formula  space group  theory  result
CuSO$_{4}$ (copper sulfate)  F$\bar{4}$3m  revPBE  calculated band gap 0.0 eV
Zn$_{4}$SiS$_{6}$  Cc  PW91  harmonic mean of the directional hole effective masses 0.659 m₀